Simulation summary

The (111) surface of C (Fd-3m) (8.2 Å film, hydrogen-capped) was studied in PBEsol, where its E_vac − E_VBM equals 3.67 eV.
Within vdW-DF-C09, orthorhombic Ag3Sn (remark: doubtful: it includes the strain energy of another functional's geometry) is found to have an enthalpy of formation of -0.04 eV per atom. Experiment gives it a formation enthalpy of -16.8 kJ/mol (298 K).
Within PBE, the B20 cobalt monosilicide (001) surface (P213, cubic) (11.0 Å slab) is found to have a work function of 4.50 eV. As measured, CoSi (P213) has a work function of 4.87 eV (polycrystal).
the GaAlSbAs (11-20) surface (R3m, rhombohedral) (8.3 Å slab) was studied in r2SCAN, where its calculated band gap Eg equals 1.13 eV.
Within PBE, Sn substituting for Ga in zinc-blende GaSb (F-43m) (1 in 16) is found to have a unit-cell parameter a of 6.258 Å, an avg. dopant–NN distance (4 neighbors) of 2.860 Å and a relative change in volume per atom of 2.030 %.
Within PBEsol, In2SnSiO7 (Cm, monoclinic) is found to have a cell volume per atom of 13.3 Å3/atom.
Within PBE, HfGe2Si3N8 (Cm, monoclinic) is found to have a calculated band gap Eg of 1.44 eV.
NiZnInSb (P3m1, trigonal) was studied in PBE, where its average DOS within approximately ±0.2 eV of the Fermi level equals 0.395 states/eV per atom and its Fermi velocity averaged over the Fermi surface equals 7.698 10⁵ m/s.
Within PET-OMat-S (machine-learned potential), Pt3NiAl6 (P3m1, trigonal) is found to have a G_VRH of 74.29 GPa, an E_VRH of 190.4 GPa, a C11 of 231.7 GPa, a C12 of 101.0 GPa, a C13 of 91.15 GPa and a C33 of 278.4 GPa.
Within optB86b-vdW, tetragonal BiOBr (P4/nmm) (remark: doubtful: it includes the strain energy of another functional's geometry) is found to have an enthalpy of formation of -1.40 eV per atom. In experiments on it, the formation enthalpy is -297 kJ/mol, or -1.03 eV/atom.
the Ru2Al3 (001) surface (I4/mmm, tetragonal) (7.2 Å slab) was studied in PBEsol (remark: doubtful: it includes the strain energy of another functional's geometry), where its γ_surf equals 1.54 J/m².
CaGa (Cmcm, orthorhombic) was studied in CHGNet 0.3.0 (machine-learned potential) (remark: doubtful: it relaxed to a cell whose proportions differ from the given one's by over 8%), where its cell volume per atom equals 26.2 Å3/atom.
Br substituting for Te (next to 3 W) in WMoTe4 (P-6m2) (under +1% of biaxial strain in the (0001) plane, 1 in 16) was studied in rev-vdW-DF2, where its unit-cell parameter a equals 3.571 Å, its length of lattice vector c equals 14.04 Å, its avg. dopant–NN distance (3 neighbors) equals 2.628 Å and its relative change in volume per atom equals 0.323 %.
the disilver selenide (100) surface (P212121, orthorhombic) (9.0 Å slab) was studied in PBEsol, where its avg. NN distance rNN equals 2.523 Å, its slab thickness d between the centres of the outermost atoms equals 8.498 Å and its separation of the closest pair of atoms equals 2.479 Å.
Pb2SeS (P4/mmm) was studied in PET-OMAD-S (machine-learned potential), where its G_VRH equals 23.62 GPa, its E_VRH equals 61.23 GPa, its mixing enthalpy with respect to Fm-3m PbSe and Fm-3m PbS equals 11.08 meV atom⁻¹, its Hill-averaged Poisson ratio equals 0.296, its aggregate compressional wave velocity VP equals 3.183 km s⁻¹ and its polycrystalline shear wave velocity equals 1.713 km s⁻¹.
Within SevenNet-l3i5 (machine-learned potential), Ga4AlP4As (R3m, rhombohedral) is found to have a G_VRH of 37.71 GPa, an E_VRH of 96.20 GPa, a C11 of 130.8 GPa, a C12 of 48.33 GPa, a C13 of 37.04 GPa and a C33 of 136.6 GPa.
the LuHf2Zr (11-20) surface (P-6m2, hexagonal) (8.1 Å slab) was studied in PBEsol, where its avg. NN distance rNN equals 3.028 Å, its slab thickness d between the centres of the outermost atoms equals 6.805 Å and its separation of the closest pair of atoms equals 2.949 Å.
The (10-11) surface of ZrCo6Ge6 (P6/mmm) (3.8 Å film) was studied in PBE, where its calculated band gap Eg equals 0.00 eV.
Al-site Zn (next to 3 As and 1 P) in Al2PAs (R3m, rhombohedral) (on 1 of 16 sublattice sites) was studied in PW91 (remark: doubtful: the moment doesn't fit the electron count, so bands are partly filled on this k-mesh), where its net spin magnetization integrated over the cell equals 0.553 μB and its maximum local spin moment equals 0.053 μB.
The neutral H interstitial in layered hexagonal aluminium nitride (48-atom simulation cell) was studied in r2SCAN, where its net spin magnetization integrated over the cell equals 1 μB and its maximum local spin moment equals 0.251 μB.
Within LDA, the anti-CdI2-type dititanium monoxide (10-10) surface (7.7 Å slab) is found to have an average DOS within approximately ±0.2 eV of the Fermi level of 1.404 states/eV per atom.
Within PBEsol, Ca-site Zn in Pd5CaSe (P4/mmm, tetragonal) (on 1 of 4 sublattice sites) is found to have a unit-cell parameter a of 4.019 Å, a length of lattice vector c of 7.038 Å, an avg. dopant–NN distance (12 neighbors) of 2.784 Å and a relative change in volume per atom of -2.080 %.
Within PBE, the tantalum(V) oxide (010) surface (Cmmm, orthorhombic) (19.7 Å slab) is found to have an avg. NN distance rNN of 1.945 Å, a slab thickness d between the centres of the outermost atoms of 17.68 Å and a separation of the closest pair of atoms of 1.894 Å.
Within PW91, cubic nickel diarsenide is found to have an average DOS within approximately ±0.4 eV of the Fermi level of 0.307 states/eV per atom.